DFT results

Q: What does r²SCAN with a full core hole give for an O atom (neighbours Zn at 1.97 Å (which has 5 O), Zn at 2.02 Å (4 O), In at 2.15 Å (5 O), In at 2.23 Å (6 O)) in low-density amorphous InGaZnO$_{4}$ (4.75 g/cm³) (defect-free, quenched sample 2, 1 eV broadening, energy scale calibrated to ZnO's measured peak) (remark: not checked against measurements; a learned potential made the glass)?
A: The maximum cross-section σ$_{max}$ of the 1st of 2 O K-edge absorption peaks is 0.90 Mb and the σ$_{abs}$ at O K-edge peak 2 of 2 is 0.76 Mb.